Formula & Space group & System & Theory & Cell length a [Å] & Lattice parameter c [Å] & Average distance from the impurity site to the 4 nearest atoms [Å] & Relative change in mean atomic volume [%] \\
\hline
AlGaP2 & P-4m2 & As substituting for P, 1 in 16 & PBEsol & 3.868 & 5.466 & 2.432 & 0.733 \\